{"formula": "an O vacancy near the interface of SiO2 on 4H-SiC(1-100)", "case": "0.4 Å into the amorphous SiO2 from interface 1, at a site bonded to 2 Si", "xc": "DFT (r2SCAN)", "remark": "one site in one model; the same calculation in HSE06 missed its lab check", "+2/0 trap level above the valence band edge of 4H-SiC [eV]": 0.00}